Simulation summary

When a C atom (in C4H12N2Ti; bonded to 3 H and N; one of 4 alike) of the adsorbed product of the step Ti(NMe2)3* → Ti(NMe2)2* + NMe2* (earlier: Ti(NMe2)4 dissociates at its bond to NMe2) on Ir(111) (clean surface) (coverage 0.98 per nm²) is calculated with r2SCAN on r2SCAN+rVV10 geometries (remark: the product may have lower forms), the net Bader charge of the carbon atom in the ground state is 0.30 e, the Bader charge of C with the core hole (hole charge included) is -0.80 e, the Bader electron gain ΔN of the adsorbate in response to core ionization (overestimates the transferred charge) is 0.66 and the difference between the highest and lowest initial-state C 1s shifts of like atoms is 0.47 eV.
We ran harmonic transition-state theory on optB88-vdW//rev-vdW-DF2 on the dissociation of adsorbed SiHCl into adsorbed SiH and Cl on the Co/Si-terminated CoSi2(110) surface (remark: the same calculation in rev-vdW-DF2 missed its lab check on barriers) and found that its log10 of the forward rate constant in s⁻¹ at 200 °C is 8.9, its log10 of the forward rate constant in s⁻¹ at 300 °C is 9.5, its log10 of the forward rate constant in s⁻¹ at 400 °C is 10.0 and its 300 °C reverse rate constant per site at unit coverages, log10(k/s⁻¹) is 7.6.
We ran hybrid DFT (HSE06) on a substitutional As impurity at the S site in ordered GeSe0.25S0.75 [P-1, no. 2] (an ordered alloy, on the 2i site with 3 Ge neighbours at a mean 2.44 Å, with the pure elements as reservoirs) (remark: not checked against measurements) and found that its E_form (EF at midgap) is 0.98 eV, its equilibrium charge state for a mid-gap Fermi level is -1 e, its defect formation energy at the valence band maximum (q = +1) is 1.46 eV, its defect formation energy at the valence band maximum (q = 0) is 1.57 eV and its defect formation energy at the valence band maximum (q = -1) is 1.80 eV.
We ran r2SCAN+rVV10 on polar orthorhombic (Pca21) ZrO2 with C on 1.56% of the anion sites and compensating vacancies on 1.56% of the O sites (stress-free, Zr32CO62 cell, uniform polarization reversal with oxygen crossing the cation planes, through Pbcm) (remark: not checked against measurements) and found that its ferroelectric switching barrier is 156.0 meV per formula unit, its energy offset of the reversed-polarization state from the starting state, without dopant migration is 0.1 meV per formula unit and its c-axis spontaneous polarization, half the polarization change on switching is 74.0 μC/cm².
When Mo on Sn's site in rutile SnO2 [P42/mnm] (in its lowest form at each charge) is calculated with hybrid DFT (HSE06) (remark: the supercell may bias an open shell's anisotropy; not checked against measurements), the hydrostatic strain-induced shift in formation energy for charge state q = +1 at ΔV/V = -1.5%, with EF at the valence band maximum is -87 meV, the hydrostatic strain-induced shift in formation energy for charge state q = +1 at ΔV/V = +1.5%, with EF at the valence band maximum is 83 meV, the strain-induced shift in formation energy under -2% in-plane biaxial strain on (001), q = +1, EF = E_VBM is -200 meV, the strain-induced shift in formation energy under +2% in-plane biaxial strain on (001), q = +1, EF = E_VBM is 165 meV, the ΔEf (q = +1, EF = E_VBM) at -1% strain under uniaxial stress along [100] is -21 meV and the ΔEf (q = +1, EF = E_VBM) at +1% strain under uniaxial stress along [100] is 17 meV.
We ran r2SCAN+rVV10 on rev-vdW-DF2 geometries on an ordered monolayer of the carboxylic acid C12H24O3 (R-COOH → RCOO* + ½ H2, R = 11-hydroxyundecyl) on unmodified gold (111) (4.58 molecules per nm², 1 per cell) (remark: not checked against measurements; without the herringbone reconstruction) and found that its grafting energy per molecule from the vapour onto the ungrafted surface (favourable when negative) is -0.77 eV and its Φ_bare is 5.25 eV.
When a Ga atom (neighbours O at 1.83, 1.84, 1.88 and 1.91 Å; nearest metal Ga at 3.06 Å; 2.39 Å from the defect) at interstitial H (charge +1; as a hydroxyl; nearest metals Ga at 2.3 Å, Ga at 2.4 Å, Ga at 2.7 Å, Ga at 2.7 Å and Ga at 3.0 Å) in glassy Ga2O3 is calculated with LAK on r2SCAN geometries (remark: such values missed their lab check; a learned potential made the glass), the ⁷¹Ga quadrupolar coupling constant C_Q is 20.7 MHz and the electric field gradient asymmetry parameter is 0.20.
When P migration by the interstitial mechanism in Ni3Al [Pm-3m] (on the way P takes a site of Ni and pushes that atom out) is calculated with r2SCAN+rVV10 on rescaled r2SCAN geometries (remark: not checked against measurements; run without spin, though r2SCAN would give the crystal moments), the 3D migration energy barrier Em without zero-point correction is 1.75 eV and the Em for 3D diffusion (incl. r2SCAN ZPE) is 1.70 eV.
When a substitutional W impurity at the Pb site in rock-salt lead monoselenide (with the pure elements as reservoirs) is calculated with rev-vdW-DF2 with HSE06 band edges (remark: not checked against measurements), the E_form (EF at midgap) is 2.52 eV and the equilibrium charge state for a mid-gap Fermi level is 4 e.
When the reaction Si-H* + Cu(hfac)2 → Si-Cu(hfac)* + Hhfac (ligand exchange on a hydrogen-ended surface) on Si(100)-(2×1), with one H on each dimer atom (1.18 nm² cell) is calculated with r2SCAN+rVV10 (remark: crowded by its periodic images), the TS distance between the H and O atoms that become bonded is 1.39 Å, the TS distance between the Cu and Si atoms that become bonded is 2.35 Å, the d(Si–H) at the TS (bond cleaved) is 1.82 Å, the transition-state interatomic distance of the Cu–O bond broken in the reaction, smaller of two values is 1.99 Å, the transition-state interatomic distance of the Cu–O bond broken in the reaction, larger of two values is 2.80 Å and the νi(TS), lower bound is 1013 cm-1.
We ran ωB97M-V//ωB97X-D3(BJ) on the gas-phase ligand exchange Ru(acac)2(CO)2 + AlCl3 → Ru(acac)Cl(CO)2 + Al(acac)Cl2 (acac: acetylacetonate) (remark: not checked against measurements) and found that its H(TS) − ΣH(isolated starting reactants) at 298 K for step 2 of 2 on the singlet path is -132.0 kJ/mol.
When a Ga atom (bonded to 4 O; 3.52 Å from the defect) at an O vacancy holding one H (charge +1; as H on metal; the missing O was bonded to 1 In and 2 Ga; nearest metals Ga at 1.9 Å, Ga at 2.5 Å, In at 2.6 Å, In at 2.9 Å and Ga at 3.6 Å) in a-In-Ga-O (cation ratio In:Ga = 2:1) is calculated with DFT (r2SCAN) (remark: not checked against measurements; a learned potential made the glass; without the cell's charged background, about 0.2 eV higher per unit of positive charge; with the core hole its sign may differ), the Ga 1s binding energy shift in the initial-state approximation, relative to the Ga mean in the pristine film is 0.52 eV and the initial-state gallium 1s core-electron binding energy minus that of the same atom without the defect is 0.14 eV.
When an In atom (with a share of the trapped electrons; neighbours O at 2.20, 2.22, 2.23 and 2.48 Å; nearest metal Ga at 2.67 Å; 2.86 Å from the defect) at interstitial H (charge -1; as a hydroxyl; nearest metals In at 2.5 Å, In at 2.5 Å, Zn at 2.9 Å, In at 2.9 Å and Zn at 3.0 Å) in a-InGaZnO (In:Ga:Zn = 2:1:3) is calculated with LAK on r2SCAN geometries (remark: such values missed their lab check, which had only other elements; a learned potential made the glass; metals trap two of the electrons, and in HSE06 such forms are almost never as stable as charge +1; includes a lasting rearrangement of the glass), the QCC C_Q for In-115 is 279 MHz and the electric field gradient asymmetry parameter is 0.35.
When the complex formed by a substitutional Si impurity at the Al site and a substitutional Si impurity at the Al site in theta-aluminum(III) oxide [C2/m, no. 12] (charge +1, spin 1/2, on the Al site with 4 O at a mean 1.77 Å and the Al site with 4 O at a mean 1.77 Å, about Cs symmetry, nucleus: O with 3 Al at 1.75 to 1.86 Å, 3.1 Å from the atom with the most spin) is calculated with DD-PBE0 on HSE06 geometries (remark: this charge is never the stable one), the isotropic hyperfine interaction with the oxygen-17 nucleus is -22.1 MHz, the ¹⁷O anisotropic hfi parameter (A∥ − a)/2 is -3.47 MHz, the ¹⁷O quadrupolar coupling constant CQ is 3.35 MHz and the N↑ − N↓ in the atom's Voronoi cell is 0.039 electrons.
When EtOH adsorbed on zinc-blende ZnS(110), with one H2S for each top Zn, a third of them split into SH and H (coverage 0.82 per nm², intact) is calculated with r2SCAN+rVV10, the length of the shortest S-H···O H-bond, measured from the surface H atom to the acceptor is 1.73 Å, the largest change in O–H bond distance upon adsorption is 0.021 Å and the largest change in C–O bond distance upon adsorption is 0.011 Å.
When an O atom (bonded to C, and to Si of the surface; accepting an H bond from O) of intact adsorbed hexafluoroacetylacetone (enol) on bare β-Si3N4 (0001) surface (coverage 0.67 per nm²) is calculated with HSE06 ΔSCF on r2SCAN+rVV10 geometries (remark: not checked against measurements; the surface is metastable, as it has a lower form; at best metastable, as a reacted form is lower), the ΔEB(O 1s) vs. O bonded to C in gas-phase Hhfac is -0.75 eV.